compound  space group  system  method  result
Tl8Ge5O14  R-3c  N on O's site  the study of a defect in DD-RSH-CAM (with r2SCAN's lattice and size correction)  depth of the defect donor level below the conduction band edge (DD-RSH-CAM functional) 3.62 eV; EA − E_VBM of the defect (DD-RSH-CAM) 1.65 eV; deepest defect level from the nearest band edge (DD-RSH-CAM) 1.65 eV
Sc7ZrNiCuGe6  P-1, No. 2  -  r2SCAN  E_f -0.76 eV per atom